{"compound": "triclinic H6Cd2SeSBr6", "space_group": "P1", "method": "HSE06+D3(BJ)", "remark": "doubtful: it includes the strain energy of another functional's geometry", "alloy formation enthalpy from the P1 parent compounds H3CdSBr3 and H3CdSeBr3 [meV atom⁻¹]": 0.280}